Simulation summary

Task: estimate the DFT (r2SCAN) result for a (10-11)-oriented CaIr2O6 surface in P-31m (top layer O, then O and Ir, from the bulk band edges).
Answer: E_vac − E_VBM 5.63 eV